When BaPdO3 in P63mc is calculated with DFT-r2SCAN, the static relative permittivity is 15.0. When Rb₃CrF₇ in P4/mbm is calculated with r2SCAN+U and HSE06, the static relative permittivity is 8.0. When Cu₃Ga₂(SeO₃)₆ in P2₁/c is calculated with r2SCAN and HSE06, the static relative permittivity is 8.4. We ran r2SCAN and r2SCAN+rVV10 on CsBaVS₄ in Pnma and found that its static relative permittivity is 9.6. We ran r2SCAN+U and PBEsol+U on Sr2MnO4 in I4/mmm and found that its static relative permittivity is 23.0. When Na5NpO6 in C2/m is calculated with DFT-r2SCAN, the static relative permittivity is 11.2. When Li2B2Se5 in C2/c is calculated with DFT-r2SCAN, the static relative permittivity is 9.4. We ran r2SCAN and r2SCAN+rVV10 on TlAgTeO₃ in Iba2 and found that its static relative permittivity is 15.0. When ordered Ba₀.₅Sr₀.₅Te₀.₅Se₀.₅ in R3m is calculated with r2SCAN and r2SCAN+rVV10, the static relative permittivity is 11.0. When C₅H₁₁MnNO₆ in Cc is calculated with r2SCAN+U+rVV10 and HSE06, the static relative permittivity is 5.0. We ran r2SCAN+U and HSE06 on CrHfNbO₆ in P4₂nm and found that its static relative permittivity is 27.9. We ran r2SCAN and HSE06 on KGd(CO₃)₂ in C2/c and found that its static relative permittivity is 7.8. We ran DFT-r2SCAN on K₂BiF₅ in Pnma and found that its static relative permittivity is 9.1. When Y₂SiO₄(CO₃) in P1̄ is calculated with DFT-r2SCAN, the static relative permittivity is 10.9. When NaTbS₂ in R3̄m is calculated with DFT-r2SCAN, the static relative permittivity is 12.9. When AuBrF₆ in P2₁ is calculated with r2SCAN and r2SCAN+rVV10, the static relative permittivity is 4.6. When Ca₇GeN₆ in Pbcn is calculated with DFT-r2SCAN, the static relative permittivity is 18.8. We ran r2SCAN and r2SCAN+rVV10 on K₂CuVSe₄ in Fddd and found that its static relative permittivity is 8.6. We ran DFT-r2SCAN on BaGe₆N₈ in Imm2 and found that its static relative permittivity is 13.5. We ran r2SCAN+U and HSE06 on ScCrV₂O₆ in P1 and found that its static relative permittivity is 14.8. When Mg₂VO₂(BO₃) in Pbam is calculated with r2SCAN+U and HSE06, the static relative permittivity is 9.0. When Ag2InBS4 in I-4 is calculated with DFT-r2SCAN, the static relative permittivity is 9.9. When shannonite (Pb₂O(CO₃)) is calculated with DFT-r2SCAN, the static relative permittivity is 17.9. We ran r2SCAN+U and HSE06 on Ca₃MgFe₂(CO₃)₆ in P1̄ and found that its static relative permittivity is 7.9.